Calculated properties

Compound & Space group & Case & Functional & Computed band gap [eV] & experiment \\
\hline
La3GeN & - & (100) film, about 10 Å thick (on the ordered crystal's own axes), with Gd for the outermost La & HSE12s & 0.00 & - \\
Cu2Sn3 & - & (0001) film, about 8 Å thick, with Ni for the outermost Cu & r2SCAN meta-GGA & 0.00 & - \\
AlB2-type CrB$_2$ & - & (10$\bar{1}$1) facet, 7.7 Å thick film & TM & 0.00 & bulk CrB2 (P6/mmm): band gap = 0 eV (a metal, no gap) \\
cubic Rh$_2$NiGe & Fm$\bar{3}$m, cubic & (110) facet, 4.2 Å thick film & HISS & 0.00 & - \\
tetragonal MnNiCu$_2$ & I4/mmm, tetragonal & (100) facet, 5.3 Å thick film & HSE06 hybrid DFT & 0.00 & - \\
monoclinic Ag$_2$Cu$_3$Al & P2/m, monoclinic & (110) facet, 9.4 Å thick film & SCAN+rVV10 & 0.00 & - \\
Ca2LaYAl4Si4 & C2/m & - & BEEF-vdW & 0.00 & - \\
MgYAl4 & Immm & (100) surface, 4.5 Å film & MS-B86bl & 0.00 & - \\
monoclinic Bi$_3$AsS$_3$ & P2$_1$/m, monoclinic & - & HISS & 1.04 & - \\
cubic BeZn$_3$Te$_4$ & P$\bar{4}$3m, cubic & - & WC & 1.73 & - \\
BiSb6As & R3m & - & DFT (PBEsol) & 0.00 & - \\
monoclinic SrGeN$_2$ & P2$_1$/c, monoclinic & (001) facet, 13.1 Å thick film & optB88-vdW & 1.50 & - \\